DFT results

formula & theory & remark & d(O_ads–Ir_surf), shortest [Å] & adsorbate O–O bond length [Å] & O–H bond distance in the adsorbate [Å] \\
\hline
OOH/Ir(111) adsorption system & rev-vdW-DF2 & some starts fell apart, so it may be short-lived & 1.94 & 1.47 & 0.98 \\